Calculated properties

TiNbGa₂As₂ (P4mm), on the lattice of TiNbSi2As2 by TPSS => DOS within ~0.2 eV of E_F 0.450 states/eV per atom
ordered Sn₀.₅Ge₀.₅O₂ (Cmmm), +1.5% biaxial strain in the (001) plane by r²SCAN => maximum first-shell Ge–neighbour separation r_max 1.938 angstrom, strain perpendicular to the (001) plane -0.962 %
PdAlSn (F-43m) by MS-B86bl => DOS within ~0.2 eV of E_F 0.318 states/eV per atom, Fermi velocity averaged over the Fermi surface 10.60 10⁵ m/s
Mg₃N₂ (P6₃/mmc) by r2SCAN+D3(BJ) (remark: without LO-TO splitting) => highest Γ-point phonon frequency 703 1/cm
HfZrN₂O (I4mm) by r²SCAN => E_form -2.4 eV per atom
CdGe₂Cl₆ (C2/m) by DFT-LDA (remark: without LO-TO splitting) => highest Γ-point phonon frequency 257 1/cm
Ti5WSb2 (P-4m2) by HSE => average volume per atom 17 Å³ per atom
Ag2CdSnTe4 (I-42m) by PET-MAD-S 1.6+D3(BJ) (machine-learned potential) => shear modulus (VRH average) 9.90 GPa, Hill Young's modulus E_H 27.59 GPa, single-crystal elastic constant C11 49.70 GPa, single-crystal elastic constant C12 40.06 GPa, single-crystal elastic constant C13 39.90 GPa, single-crystal elastic constant C33 50.76 GPa
ZrMo₂O₈ (Pmn2₁), +1% uniaxial strain along [001] by r²SCAN => maximum first-shell Mo–neighbour separation r_max 1.811 angstrom, average transverse strain -0.295 %
ScIr₂Ga₂ (I4/mmm) by GGA-PBEsol => DOS within ~0.2 eV of E_F 0.532 states/eV per atom, shear modulus (VRH average) 31.34 GPa, Hill Young's modulus E_H 88.22 GPa, single-crystal elastic constant C11 185.2 GPa, single-crystal elastic constant C12 145.9 GPa, single-crystal elastic constant C13 134.3 GPa
ZnGeAs₂ (Pna2₁) by r²SCAN (remark: doubtful) => ε_s 14
Ba4SiGeS4Se4 (Pm) by BEEF-vdW => electron effective mass m* 0.64 m₀
LaPd₄Pt (Cmmm) by HSE => E_form -0.7 eV per atom
Al₂SbBi (P-4m2) by r²SCAN (remark: without LO-TO splitting) => highest Γ-point phonon frequency 331 1/cm
AuAgPb₄ (P4/mmm) by GGA-PBEsol => lowest zone-centre optic mode frequency (negative when imaginary) 35.25 1/cm
Sn₂Ge₂SSe₃ (Pm), +2% biaxial strain in the (001) plane by r2SCANh+SOC => calculated direct band gap 1.642 eV